Computed values

compound	space group	method	formation energy from the elements [eV/atom]
CdAgPO4	I-4	r²SCAN+D3(BJ)	-1.7
WMoRh2	Cmmm	OFR2	-0.2
Rh2AuZn3	Cmmm	BEEF-vdW	-0.4
RbGeAs	P3m1	PBEsol+D3	-0.3
Sn4ZrS4Se6	P3m1	r²SCAN+D3(BJ)	-0.7
In4GaP4Sb	Imm2	LDA	-0.2
NbRu4Zn2Ge	P4/mmm	HSE06	-0.4
Ti2PtAl3	Cmmm	LDA	-0.7
SrLiSF	P4/nmm	PBEsol	-2.6
Ti2TaPb	P4/mmm	TM	-0.1
RuCoNiAl3	P4mm	MACE-MPA-0 (machine-learned potential)	-0.6
Ag4Cu4Bi3Sb	P-43m	HSE06	0.1